Calculated properties

La2Zr2O5Se2 [I4/mmm] (600 K) was studied in r2SCAN meta-GGA, where its ω at 50% κ_ph accumulation (100 nm grains) equals 77 cm⁻¹ and its ω at 90% κ_ph accumulation (100 nm grains) equals 313 cm⁻¹.

Sr2Co(SeO3)3 [P-1] (300 K) was studied in r²SCAN+U, where its ω at 50% κ_ph accumulation (100 nm grains) equals 40 cm⁻¹ and its ω at 90% κ_ph accumulation (100 nm grains) equals 129 cm⁻¹.

Within r2SCAN meta-GGA, melilite-type Eu2MgSi2O7 (300 K) is found to have an ω at 50% κ_ph accumulation (100 nm grains) of 54 cm⁻¹ and an ω at 90% κ_ph accumulation (100 nm grains) of 377 cm⁻¹.

Within r2SCAN meta-GGA, CuMnVS4 [Imma] (at 300 K) is found to have an ω at 50% κ_ph accumulation (100 nm grains) of 65 cm⁻¹ and an ω at 90% κ_ph accumulation (100 nm grains) of 166 cm⁻¹.

BaLa2MnS5 [I4/mcm] (300 K) was studied in r2SCAN meta-GGA, where its ω at 50% κ_ph accumulation (100 nm grains) equals 48 cm⁻¹ and its ω at 90% κ_ph accumulation (100 nm grains) equals 161 cm⁻¹.

tetragonal strontium nickel molybdate (300 K) was studied in r²SCAN+U, where its ω at 50% κ_ph accumulation (100 nm grains) equals 110 cm⁻¹ and its ω at 90% κ_ph accumulation (100 nm grains) equals 305 cm⁻¹.

BaGeTeO6 [P-31c] (600 K) was studied in r2SCAN meta-GGA, where its ω at 50% κ_ph accumulation (100 nm grains) equals 84 cm⁻¹ and its ω at 90% κ_ph accumulation (100 nm grains) equals 302 cm⁻¹.

Y3CrS6 [Pnnm] (600 K) was studied in r2SCAN meta-GGA, where its ω at 50% κ_ph accumulation (100 nm grains) equals 77 cm⁻¹ and its ω at 90% κ_ph accumulation (100 nm grains) equals 178 cm⁻¹.